Computed values

According to PBEsol, the band of the C-H stretch of CH3 bonded to N (2 modes per cell) at the reacting site after the step O-HfCl3* + Me2NNH2 → O-HfCl2(NHNMe2)* + HCl (earlier: HfCl4 binds at O-H and loses Cl as HCl) on α-cristobalite SiO2(101) with 4.9 single silanols per nm² (1.6 nm² cell) (remark: the product may have lower forms) has a mean length of the bonds involved in the stretch of 1.103 Å.